{"compound": "Cs2S2O6", "space_group": "P63mc", "method": "r2SCAN", "depth of the hole polaron level [eV]": 2.89, "E_ST(h⁺) [eV]": 1.20}
{"compound": "delafossite-type NdCuO2", "method": "r2SCAN", "depth of the hole polaron level [eV]": 0.95, "E_ST(h⁺) [eV]": 0.34}
{"compound": "orthorhombic NaBi3O4Br2", "space_group": "Amm2, No. 38", "method": "r2SCAN", "depth of the hole polaron level [eV]": 0.55, "E_ST(h⁺) [eV]": 0.17}
{"compound": "orthorhombic BaHF", "space_group": "Pnma, No. 62", "method": "r2SCAN", "depth of the hole polaron level [eV]": 3.89}
{"compound": "triclinic K5Na(IO3)6", "space_group": "P1, No. 1", "method": "r2SCAN", "depth of the hole polaron level [eV]": 2.03, "E_ST(h⁺) [eV]": 0.47}
{"compound": "hexagonal RbNaCO3", "space_group": "P63/mmc, No. 194", "method": "r2SCAN", "depth of the hole polaron level [eV]": 1.94, "E_ST(h⁺) [eV]": 0.84}
{"compound": "LiCaAlF6", "space_group": "P-31c", "method": "r2SCAN", "depth of the hole polaron level [eV]": 4.78, "E_ST(h⁺) [eV]": 1.89}
{"compound": "Li2Ca4O5", "space_group": "P-3m1", "method": "r2SCAN", "depth of the hole polaron level [eV]": 1.64, "E_ST(h⁺) [eV]": 0.42}
{"compound": "MgTeF6", "space_group": "R-3", "method": "r2SCAN", "depth of the hole polaron level [eV]": 3.49, "E_ST(h⁺) [eV]": 1.67}
{"compound": "monoclinic KHo(CO3)2", "space_group": "C2/c, No. 15", "method": "r2SCAN", "depth of the hole polaron level [eV]": 2.64, "E_ST(h⁺) [eV]": 0.94}
{"compound": "trigonal RbY(SO4)2", "space_group": "P-3m1, No. 164", "method": "r2SCAN", "depth of the hole polaron level [eV]": 3.02, "E_ST(h⁺) [eV]": 1.29}
{"compound": "Ba(BrO3)2·H2O", "space_group": "C2/c", "method": "r2SCAN", "depth of the hole polaron level [eV]": 2.25, "E_ST(h⁺) [eV]": 0.89}
{"compound": "orthorhombic BaSbO2Cl", "space_group": "Cmcm, No. 63", "method": "r2SCAN", "depth of the hole polaron level [eV]": 1.36, "E_ST(h⁺) [eV]": 0.46}
{"compound": "trigonal K2Ca2Si2O7", "space_group": "P-31m, No. 162", "method": "r2SCAN", "depth of the hole polaron level [eV]": 2.23, "E_ST(h⁺) [eV]": 0.79}
{"compound": "NaInP2O7", "space_group": "P21/c", "method": "r2SCAN", "depth of the hole polaron level [eV]": 2.41, "E_ST(h⁺) [eV]": 0.93}
{"compound": "rhombohedral CdSnF6", "space_group": "R-3, No. 148", "method": "r2SCAN", "depth of the hole polaron level [eV]": 3.76, "E_ST(h⁺) [eV]": 1.47}
{"compound": "LiPbCl3", "space_group": "R3c", "method": "r2SCAN+rVV10", "depth of the hole polaron level [eV]": 1.50, "E_ST(h⁺) [eV]": 0.59}
{"compound": "orthorhombic KCl·H2O", "space_group": "Pmma, No. 51", "method": "r2SCAN+rVV10", "depth of the hole polaron level [eV]": 3.35, "E_ST(h⁺) [eV]": 1.21}
{"compound": "K2PbO2", "space_group": "P-1", "method": "r2SCAN", "depth of the hole polaron level [eV]": 0.70, "E_ST(h⁺) [eV]": 0.27}
{"compound": "elpasolite Cs2NaYBr6", "space_group": "Fm-3m", "method": "r2SCAN", "depth of the hole polaron level [eV]": 2.49, "E_ST(h⁺) [eV]": 0.84}
{"compound": "RbTmO2", "space_group": "R-3m", "method": "r2SCAN", "depth of the hole polaron level [eV]": 1.32, "E_ST(h⁺) [eV]": 0.47}
{"compound": "CdZn4Cl10", "space_group": "C2/m", "method": "r2SCAN+rVV10", "depth of the hole polaron level [eV]": 2.37, "E_ST(h⁺) [eV]": 0.81, "self-trapped hole (STH) migration energy [eV]": 0.12}
{"compound": "monoclinic CaPbCl4", "space_group": "C2/m, No. 12", "method": "r2SCAN+rVV10", "depth of the hole polaron level [eV]": 1.48, "E_ST(h⁺) [eV]": 0.54}
{"compound": "monoclinic LiGaCl4", "space_group": "P21/c, No. 14", "method": "r2SCAN", "depth of the hole polaron level [eV]": 2.91, "E_ST(h⁺) [eV]": 1.13}
{"compound": "matlockite-type PbBrF", "method": "r2SCAN", "depth of the hole polaron level [eV]": 1.66, "E_ST(h⁺) [eV]": 0.39}
{"compound": "glaserite-type Cs3NaMo2O8", "method": "r2SCAN", "depth of the hole polaron level [eV]": 2.81, "E_ST(h⁺) [eV]": 0.99}
{"compound": "rhombohedral NaBa3TaO6", "space_group": "R-3c, No. 167", "method": "r2SCAN", "depth of the hole polaron level [eV]": 1.92, "E_ST(h⁺) [eV]": 0.68}
{"compound": "monoclinic CsSb2F7", "space_group": "C2/c, No. 15", "method": "r2SCAN", "depth of the hole polaron level [eV]": 3.08, "E_ST(h⁺) [eV]": 1.27, "self-trapped hole (STH) migration energy [eV]": 0.52}